First-principles data

* Pd₂Co₅ (C2/m, monoclinic), (100) surface, 8.4 Å thin film: MEAM (force field) surface energy σ 2.01 J m-2